Computed values

Compound	Case	Theory	Remark	¹⁷O C_Q [MHz]
amorphous InGaZnO4	O atom (bonded to 1 In and 2 Ga; 2.95 Å from the defect) at an O vacancy (charge 0; the missing O was bonded to 3 In and 1 Ga; nearest metals Ga at 1.8 Å, In at 2.0 Å, In at 2.3 Å, In at 2.6 Å and Ga at 3.6 Å)	LAK on r²SCAN geometries	such values missed their lab check; a learned potential made the glass; it may ionize in a larger cell	5.15